Computed values

## ZrSi$_{2}$ (Cmcm, no. 63), Na$_{\mathrm{Zr}}$ defect
r²SCAN results
Bader charge of Na: 0.79 e
magnetic moment of Na: 0 μB
relaxation volume: 3.3 Å³
shortest Na-Si distance: 2.72 Å